First-principles data

Task: estimate the DFT (r2SCAN) result for a Ruddlesden–Popper Ba3Sn2O7(100) slab (outermost layer Ba3Sn2O7, subsurface Ba3Sn2O7, from the bulk band edges).
Answer: E_vac − E_CBM 2.19 eV

Task: estimate the hybrid DFT (HSE06) result for the (010) surface of CsDyCdTe3 (space group Cmcm) (ending in half a plane of Cs over 2 Te, from the bulk band edges) (remark: 4f levels left out).
Answer: E_vac − E_CBM 0.86 eV

Q: What does hybrid DFT (HSE06) give for a SrAgSF(101) slab (space group P4/nmm) (outermost layer Sr, subsurface AgF, from the bulk band edges)?
A: The E_vac − E_CBM is 1.55 eV.

Task: estimate the hybrid DFT (HSE06) result for a cesium tungstate(101) slab (space group Pnma) (outermost layer 2 O, subsurface Cs, from the bulk band edges).
Answer: E_vac − E_CBM 0.59 eV

Q: What does hybrid DFT (HSE06) give for a ZnInGaTe3S(001) slab (space group P1) (outermost layer a half-occupied layer of Ga, subsurface Te, from the bulk band edges)?
A: The E_vac − E_CBM is 4.14 eV.

Task: estimate the DFT (r2SCAN) result for a ScIn(BO3)2(10-17) slab (space group R-3) (outermost layer a half-occupied layer of InO2, subsurface BO, from the bulk band edges).
Answer: E_vac − E_CBM 2.65 eV

Q: What does DFT (r2SCAN) give for a CuCr2O6(010) slab (space group P-1) (outermost layer a half-occupied layer of Cu, subsurface O, from the bulk band edges)?
A: The E_vac − E_CBM is 5.99 eV.

Task: estimate the DFT (r2SCAN) result for a Rb2Ag(SCN)3(010) slab (space group P2_1/c) (outermost layer Rb, subsurface N, from the bulk band edges).
Answer: E_vac − E_CBM 1.21 eV